Simulation summary

With DFT (r2SCAN), we obtain for the neutral point defect V(Zn) in ordered Cd0.75Zn0.25S (P-43m) (μ_Zn at the Zn-rich limit) a formation energy of 4.69 eV.